Calculated properties

Formula; System; Method; Remark; Result
thermal ALD of TiSi2 on Si/Ti-terminated C54-TiSi2(131) (axes a < b < c) from Ti(CH3)Cl3, then SiHCl3, then H2; doses: 10 Pa for 2 s then 100 Pa for 10 s then 100 Pa for 10 s, with 5 s purges; a mean-field microkinetic model on optB88-vdW//rev-vdW-DF2 (worse than guessing on published processes); "this model missed its lab check; growth from the precursor alone may be false; the model has no sink for the precursor's carbon, so any that stays limits growth; some by-products' volatility is assumed; saturation is unsure, as dense layers rebuild the surface; self-limited growth, off the film's composition; the amount may depend on the film's assumed reach"; "net Si growth per cycle (300 °C) 0.66 atoms/nm²; net Ti growth per cycle (300 °C) 0.53 atoms/nm²; net Si growth per cycle (400 °C) 0.83 atoms/nm²; net Ti growth per cycle (400 °C) 0.83 atoms/nm²"
thermal ALD of TiSi on Si-terminated TiSi(210) (axes b < c < a) from Ti(N(CH3)2)4, then SiH4; doses: 10 Pa for 2 s then 100 Pa for 10 s, with 5 s purges; a mean-field microkinetic model on r²SCAN+rVV10//rev-vdW-DF2 (worse than guessing on published processes); "this model missed its lab check; growth from the precursor alone may be false; the model has no sink for the precursor's carbon, so any that stays limits growth; saturation is unsure, as dense layers rebuild the surface; no growth of TiSi, with solid C favoured; that may be false, as this functional puts deposition too far uphill; the precursor alone deposits more if its residues can form a compound; not yet steady"; "net Si growth per cycle (300 °C) 0.094 atoms/nm²; net Ti growth per cycle (300 °C) 0.047 atoms/nm²; net Si growth per cycle (400 °C) 0.054 atoms/nm²; net Ti growth per cycle (400 °C) 0.027 atoms/nm²"
thermal ALD of WSi2 on Si-terminated tetragonal WSi2(112) from W((CH3)3CN)2(N(CH3)2)2, then SiH3CH3; doses: 10 Pa for 2 s then 100 Pa for 10 s, with 5 s purges; a mean-field microkinetic model on optB88-vdW//rev-vdW-DF2 (worse than guessing on published processes); "this model missed its lab check; growth from the precursor alone may be false; the model has no sink for the precursor's carbon, so any that stays limits growth; saturation is unsure, as dense layers rebuild the surface; no growth of WSi2, with solid Si3N4 favoured; that may be false, as this functional puts deposition too far uphill; not yet steady"; "net Si growth per cycle (300 °C) 0.026 atoms/nm²; net W growth per cycle (300 °C) 0.013 atoms/nm²"
thermal ALD of ZrSi2 from the precursor ZrCl4 and the co-reactant SiH3CH3 on Si-terminated ZrSi2(021) (axes c < a < b); doses: 10 Pa for 2 s then 100 Pa for 10 s, with 5 s purges; a mean-field microkinetic model on rev-vdW-DF2 (worse than guessing on published processes); "this model missed its lab check; saturation is unsure, as dense layers rebuild the surface; no growth of ZrSi2, with solid SiC favoured; that may be false, as this functional puts deposition too far uphill"; "net Si growth per cycle (100 °C) 0.00 atoms/nm²; net Zr growth per cycle (100 °C) 0.00 atoms/nm²"